CO<sub>8</sub>Si<sub>3</sub> [C2, No. 5]; SevenNet-0 (machine-learned potential); bulk modulus B<sub>0</sub> 57 GPa
Br<sub>2</sub>ClY [C2/m, No. 12]; rVV10; bulk modulus B<sub>0</sub> 12 GPa
LiFeN [Pmn21]; MACE-MPA-0 (machine-learned potential); bulk modulus B<sub>0</sub> 68 GPa
cadmium tin telluride (CdSn<sub>3</sub>Te<sub>4</sub>) [Pm-3m, No. 221]; DFT (PBEsol); bulk modulus B<sub>0</sub> 50 GPa
Nb4W2Si3Ge [Amm2]; MACE-MPA-0 (machine-learned potential); bulk modulus B<sub>0</sub> 228 GPa
BrCl<sub>3</sub>Nb [C2/m, No. 12]; DFT-LDA; bulk modulus B<sub>0</sub> 33 GPa
Ti<sub>2</sub>MoCu intermetallic [P4/mmm, No. 123]; DFT (PBEsol); bulk modulus B<sub>0</sub> 158 GPa
Ba2Hf2ZrO8 [C2/m]; DFT (PBEsol); bulk modulus B<sub>0</sub> 112 GPa
Nb<sub>5</sub>Ru<sub>6</sub>Pt intermetallic [Immm, No. 71]; SevenNet-0 (machine-learned potential); bulk modulus B<sub>0</sub> 217 GPa
CSi<sub>3</sub>Sn<sub>2</sub> [Cm, No. 8]; PET-OMAD-S (machine-learned potential); bulk modulus B<sub>0</sub> 86 GPa
RhCu<sub>4</sub>Al<sub>5</sub> intermetallic [P4/m, No. 83]; PET-MAD-S 1.6 (machine-learned potential); bulk modulus B<sub>0</sub> 130 GPa
Cr<sub>3</sub>Mn<sub>4</sub> intermetallic [I4/mmm, No. 139]; DFT (PBEsol); bulk modulus B<sub>0</sub> 294 GPa
Y<sub>4</sub>In<sub>3</sub>GaAl<sub>8</sub> intermetallic [I4/mmm, No. 139]; DFT (PBEsol); bulk modulus B<sub>0</sub> 74 GPa
barium strontium bismuth sulfide (Ba<sub>3</sub>SrBi<sub>2</sub>S) [Immm, No. 71]; PET-OMat-S (machine-learned potential); bulk modulus B<sub>0</sub> 28 GPa
AgInMgSSe<sub>2</sub> [Cm, No. 8]; PET-OMat-S (machine-learned potential); bulk modulus B<sub>0</sub> 46 GPa
Ge<sub>2</sub>OSc<sub>4</sub> [I4/mmm, No. 139]; DFT (PBEsol); bulk modulus B<sub>0</sub> 104 GPa
Zr<sub>2</sub>CdAu intermetallic [P2<sub>1</sub>/m, No. 11]; PET-OMat-S (machine-learned potential); bulk modulus B<sub>0</sub> 97 GPa
MgPd<sub>6</sub>Ga<sub>8</sub> intermetallic [R-3, No. 148]; SevenNet-l3i5 (machine-learned potential); bulk modulus B<sub>0</sub> 99 GPa
AsGaSiTe [P3m1, No. 156]; rev-vdW-DF2; bulk modulus B<sub>0</sub> 29 GPa
zinc nickel oxide (Zn<sub>3</sub>NiO<sub>4</sub>) [Cmmm, No. 65]; HSE06 hybrid DFT (remark: not the ground state); bulk modulus B<sub>0</sub> 194 GPa
SrCaSe3S [Aem2]; r2SCAN meta-GGA; bulk modulus B<sub>0</sub> 50 GPa
nickel molybdenum aluminum boride (Ni<sub>3</sub>MoAl<sub>2</sub>B<sub>4</sub>) [Cm, No. 8]; SevenNet-l3i5 (machine-learned potential) (remark: doubtful: it relaxed to a cell whose proportions differ from the given one's by over 8%); bulk modulus B<sub>0</sub> 191 GPa
monoclinic V6C5 [C2/m]; DFT (PBEsol); bulk modulus B<sub>0</sub> 255 GPa
Ca<sub>3</sub>Sn<sub>5</sub> intermetallic [Cmcm, No. 63]; SevenNet-0 (machine-learned potential); bulk modulus B<sub>0</sub> 32 GPa